Relaxed structures from a DFT study of Li on Zn's site next to Sn on Zn's site in ZnO (P63mc)

They can include metastable forms and reference structures, such as a clean host or a free molecule. Learned potentials proposed many of the starting structures, and made any amorphous part.

A periodic cell (LiO70SnZn68, charge +1), relaxed in HSE06:
140
Lattice="0 11.2562 -5.221 8.1234 -8.4421 -5.221 -8.1234 -8.4421 -5.221" pbc="T T T"
O 0.002 -9.386 -13.668
O -0.027 -3.726 -13.68
Zn -1.637 -4.685 -13.067
Zn -3.235 -1.888 -13.065
Zn -0.007 -1.856 -13.056
Zn -0.096 -7.521 -13.043
Zn 1.593 -4.594 -13.036
Zn 3.253 -1.861 -13.044
O -0.003 -13.133 -11.062
O -1.625 -10.323 -11.068
O 1.617 -10.329 -11.051
O -3.255 -7.496 -11.071
O -0.012 -7.517 -11.062
O -1.621 -4.69 -11.078
O 1.633 -4.669 -11.056
O -3.246 -1.885 -11.074
O 0 -1.865 -11.066
O 3.254 -1.869 -11.061
O -1.617 0.941 -11.072
O 1.634 0.941 -11.085
O 4.868 0.943 -11.077
Zn 0.013 -15.034 -10.458
Zn -1.626 -12.206 -10.454
Zn 1.612 -6.556 -10.51
Zn -3.249 -3.774 -10.454
Zn -4.883 -1.016 -10.497
Zn -1.624 -0.938 -10.451
Zn -3.186 1.925 -10.495
Zn 0.023 1.887 -10.469
Zn 3.257 1.883 -10.455
Zn 6.523 1.872 -10.469
Zn 1.625 -12.22 -10.431
Zn -0.006 -9.388 -10.433
Zn -1.63 -6.558 -10.445
Zn -0.007 -3.743 -10.448
Zn 3.249 -3.729 -10.415
Zn 1.632 -0.929 -10.446
Zn 4.88 -0.925 -10.44
Li -6.598 1.936 -10.445
O -4.857 0.929 -10.307
O -1.635 -12.184 -8.463
O 1.628 -12.192 -8.45
O 0.006 -9.38 -8.454
O 3.254 -9.362 -8.513
O -4.882 -6.581 -8.461
O -1.62 -6.572 -8.463
O 1.64 -6.572 -8.526
O 4.859 -6.575 -8.515
O -6.506 -3.787 -8.462
O -3.251 -3.78 -8.468
O -0.005 -3.755 -8.465
O -1.639 -0.934 -8.463
O 1.627 -0.936 -8.453
O 0.014 1.888 -8.481
O 3.244 1.887 -8.471
O 6.466 1.887 -8.468
O -1.602 4.719 -8.464
O 1.625 4.694 -8.468
O 4.861 4.694 -8.465
O -3.245 -9.374 -8.438
O 6.501 -3.76 -8.448
O 3.248 -3.744 -8.432
O -4.883 -1.034 -8.376
O 4.866 -0.937 -8.444
O -3.172 1.935 -8.374
O -4.87 4.693 -8.448
O -6.589 1.931 -8.341
Sn -4.898 0.952 -8.183
Zn 1.643 -10.311 -7.85
Zn 0.017 -7.498 -7.857
Zn 1.62 -4.704 -7.858
Zn 0.007 -1.884 -7.85
Zn -1.604 -10.322 -7.84
Zn 4.87 -10.307 -7.838
Zn -3.251 -7.476 -7.834
Zn 3.248 -7.502 -7.845
Zn -4.878 -4.713 -7.823
Zn -1.616 -4.703 -7.834
Zn 4.874 -4.707 -7.85
Zn -6.582 -1.962 -7.792
Zn -3.181 -1.955 -7.795
Zn 3.246 -1.872 -7.807
Zn 6.486 -1.886 -7.838
Zn -1.526 0.914 -7.799
Zn 1.637 0.947 -7.848
Zn 4.854 0.946 -7.842
Zn 0.007 3.759 -7.836
Zn 3.244 3.755 -7.837
Zn -3.22 3.871 -7.788
Zn -1.609 6.599 -7.819
Zn 1.598 6.557 -7.838
O -4.868 0.933 -6.094
O 0.002 -7.497 -5.87
O 3.243 -7.5 -5.87
O 6.487 -7.499 -5.86
O -1.623 -4.679 -5.854
O 1.615 -4.698 -5.866
O 4.872 -4.7 -5.859
O -0.009 -1.876 -5.869
O 1.617 0.95 -5.865
O -0.011 3.745 -5.855
O 3.244 3.75 -5.852
O -6.5 -7.501 -5.831
O -3.24 -7.487 -5.846
O -4.868 -4.693 -5.843
O -3.239 -1.883 -5.836
O 3.245 -1.874 -5.79
O -1.619 0.926 -5.84
O -3.253 3.767 -5.826
O -1.621 6.568 -5.836
O 1.616 6.551 -5.849
O 0 9.381 -5.83
Zn 3.244 -3.791 -5.264
Zn -4.873 -0.951 -5.268
Zn 1.583 -0.912 -5.256
Zn 4.901 -0.917 -5.252
Zn -3.24 1.882 -5.269
Zn -4.909 -6.587 -5.226
Zn 1.624 -6.57 -5.23
Zn 4.873 -6.578 -5.229
Zn -1.608 -6.546 -5.23
Zn -3.251 -3.768 -5.205
Zn 0.001 -3.745 -5.226
Zn -1.617 -0.949 -5.197
Zn 0.003 1.88 -5.206
Zn 3.238 1.876 -5.22
Zn -1.613 4.703 -5.207
Zn 1.613 4.669 -5.226
Zn 0.002 7.546 -5.227
O 3.245 -3.759 -3.226
O -3.247 -3.748 -3.227
O 0.009 -3.733 -3.245
O -1.623 -0.94 -3.231
O 1.607 -0.927 -3.249
O -0.006 1.862 -3.236
Zn 3.232 -1.867 -2.974
Zn -0.005 -1.868 -2.55
Zn -1.638 0.936 -2.62
Zn 1.616 0.939 -2.551
Zn -0.011 3.722 -2.598

A periodic cell (LiO70SnZn68, charge +1), relaxed in DD-r2SCAN (23.1% exact exchange):
140
Lattice="0 11.1744 -5.1763 8.0644 -8.3808 -5.1763 -8.0644 -8.3808 -5.1763" pbc="T T T"
O -0.032 -3.696 -13.561
O 0.001 -9.319 -13.546
Zn -1.628 -4.651 -12.953
Zn -3.211 -1.875 -12.951
Zn -0.099 -7.466 -12.936
Zn 1.579 -4.56 -12.929
Zn -0.007 -1.841 -12.942
Zn 3.229 -1.849 -12.932
O -0.005 -13.037 -10.964
O 1.606 -10.254 -10.957
O -1.618 -10.246 -10.964
O -0.009 -7.463 -10.969
O -3.232 -7.446 -10.966
O -1.608 -4.658 -10.98
O 1.622 -4.637 -10.963
O -3.219 -1.876 -10.974
O 0.002 -1.853 -10.968
O 3.231 -1.856 -10.964
O -1.599 0.932 -10.973
O 1.625 0.934 -10.989
O 4.832 0.936 -10.98
Zn 0.008 -14.925 -10.367
Zn -1.616 -12.117 -10.362
Zn -1.617 -6.514 -10.357
Zn 1.604 -6.511 -10.422
Zn -3.226 -3.751 -10.364
Zn -0.005 -3.718 -10.358
Zn -4.85 -1.018 -10.416
Zn -1.609 -0.933 -10.361
Zn 1.621 -0.923 -10.355
Li -6.555 1.923 -10.357
Zn -3.157 1.916 -10.415
Zn 0.027 1.874 -10.379
Zn 3.233 1.868 -10.361
Zn 6.471 1.86 -10.375
Zn 1.613 -12.13 -10.342
Zn -0.006 -9.32 -10.346
Zn 3.224 -3.703 -10.325
Zn 4.843 -0.918 -10.347
O -4.821 0.921 -10.25
O 1.63 -6.523 -8.453
O -1.624 -12.095 -8.387
O 1.616 -12.103 -8.376
O 0.008 -9.31 -8.381
O 3.23 -9.291 -8.441
O -4.85 -6.535 -8.385
O -1.606 -6.525 -8.389
O 4.82 -6.526 -8.44
O -6.461 -3.764 -8.387
O -3.229 -3.756 -8.394
O -0.004 -3.727 -8.389
O 3.223 -3.716 -8.357
O 6.45 -3.733 -8.37
O -1.629 -0.927 -8.387
O 1.615 -0.93 -8.377
O 4.828 -0.932 -8.367
O 0.015 1.875 -8.407
O 3.218 1.872 -8.393
O 6.412 1.874 -8.391
O -4.834 4.658 -8.373
O -1.589 4.687 -8.39
O 1.612 4.659 -8.392
O 4.823 4.66 -8.388
O -3.226 -9.308 -8.344
O -4.849 -1.028 -8.316
O -6.545 1.918 -8.279
O -3.149 1.922 -8.314
Sn -4.864 0.946 -8.126
Zn -1.588 -10.246 -7.771
Zn 1.634 -10.236 -7.784
Zn 4.832 -10.232 -7.77
Zn -3.227 -7.418 -7.766
Zn 0.019 -7.442 -7.79
Zn 3.223 -7.447 -7.774
Zn -4.844 -4.681 -7.756
Zn -1.604 -4.669 -7.767
Zn 1.609 -4.669 -7.785
Zn 4.834 -4.672 -7.776
Zn 0.006 -1.87 -7.781
Zn 6.436 -1.872 -7.765
Zn 1.623 0.937 -7.776
Zn 4.815 0.936 -7.767
Zn 0.006 3.73 -7.767
Zn 3.218 3.725 -7.767
Zn 1.582 6.508 -7.769
Zn -6.533 -1.951 -7.728
Zn -3.161 -1.943 -7.732
Zn 3.221 -1.859 -7.732
Zn -1.517 0.909 -7.736
Zn -3.194 3.842 -7.724
Zn -1.599 6.552 -7.75
O -4.834 0.926 -6.052
O -6.455 -7.444 -5.774
O -3.214 -7.425 -5.793
O 0.002 -7.442 -5.818
O 3.218 -7.446 -5.815
O 6.435 -7.443 -5.807
O -4.833 -4.657 -5.79
O 1.605 -4.661 -5.808
O 4.832 -4.664 -5.8
O -1.611 -4.641 -5.802
O -3.218 -1.867 -5.787
O -0.008 -1.859 -5.814
O -1.613 0.919 -5.79
O 1.602 0.939 -5.809
O -3.232 3.736 -5.776
O -0.016 3.714 -5.801
O 3.219 3.72 -5.798
O -1.612 6.518 -5.782
O 1.597 6.497 -5.794
O -0.004 9.311 -5.773
O 3.22 -1.861 -5.735
Zn -4.872 -6.536 -5.18
Zn -1.593 -6.495 -5.184
Zn 1.612 -6.521 -5.183
Zn 4.834 -6.529 -5.181
Zn 3.219 -3.756 -5.199
Zn -3.228 -3.738 -5.161
Zn 0.001 -3.715 -5.18
Zn -4.838 -0.939 -5.225
Zn -1.607 -0.942 -5.154
Zn 1.576 -0.909 -5.197
Zn 4.858 -0.915 -5.187
Zn -3.223 1.865 -5.224
Zn -0.001 1.862 -5.16
Zn 3.212 1.86 -5.173
Zn 1.598 4.629 -5.18
Zn -1.605 4.666 -5.159
Zn -0.002 7.487 -5.178
O -3.224 -3.72 -3.198
O 0.007 -3.704 -3.214
O 3.22 -3.727 -3.177
O -1.614 -0.932 -3.202
O 1.597 -0.923 -3.207
O -0.009 1.846 -3.205
Zn 3.205 -1.851 -2.876
Zn -1.631 0.93 -2.596
Zn -0.014 3.694 -2.574
Zn -0.009 -1.853 -2.525
Zn 1.6 0.933 -2.527
